Computed values

Task: estimate the WC result for SnSi2Ge3 in I-4m2 (+1% strain applied along the [001] axis).
Answer: energy relative to the unstrained cell 0.623 meV/atom and uniaxial stress, positive in tension 0.899 GPa

Q: What does DFT (PBEsol) give for BeHgZn2S4 in R3m (+0.75% strain applied along the [1-100] axis)?
A: The energy relative to the unstrained cell is 0.259 meV/atom and the uniaxial stress, positive in tension is 0.575 GPa.

Q: What does DFT (PBEsol) give for Ga2AlP2As in P3m1 ((0001) plane strained biaxially by +2.4%)?
A: The energy relative to the unstrained cell is 12.39 meV/atom and the mean in-plane stress, positive in tension is 3.952 GPa.

Task: estimate the WC result for marcasite iron disulfide in Pnnm (+1.5% biaxial (001) strain at constant perpendicular cell length).
Answer: energy relative to the unstrained cell 6.993 meV/atom and mean in-plane stress, positive in tension 5.835 GPa

Q: What does DFT (PBEsol) give for InTaO4 in Cmmm (+1.5% shear strain between [010] and [100])?
A: The energy relative to the unstrained cell is 0.229 meV/atom and the shear stress is 0.399 GPa.

Task: estimate the OFR2 result for ordered CaS0.5Se0.5 in R-3m ((0001) plane strained biaxially by +1.5%).
Answer: energy relative to the unstrained cell 3.487 meV/atom and mean in-plane stress, positive in tension 1.602 GPa

Q: What does PET-OMat-S (machine-learned potential) give for SnSi2 in I-4m2 ((001) plane strained biaxially by -1%)?
A: The energy relative to the unstrained cell is 1.785 meV/atom and the mean in-plane stress, positive in tension is -1.149 GPa.

Q: What does r2SCAN meta-GGA give for Cs2P2SO5 in Imm2 (+2% biaxial (001) strain at constant perpendicular cell length)?
A: The energy relative to the unstrained cell is 2.015 meV/atom and the mean in-plane stress, positive in tension is 0.648 GPa.